PBEsol run on Pd2Ge [Pnma] (remark: doubtful: it includes the strain energy of another functional's geometry) finished: E_f = -0.54 eV atom⁻¹
r2SCAN run on monoclinic Bi4SbO4I [C2/m, No. 12] finished: E_f = -0.89 eV atom⁻¹
PBE+D3(BJ) run on trigonal ordered Mo2Se0.75Te0.25 [P3m1, No. 156] finished: E_f = 0.22 eV atom⁻¹
PBE+D3(BJ) run on trigonal ordered Hf0.2Ti0.8SSe [P3m1, No. 156] finished: E_f = -1.30 eV atom⁻¹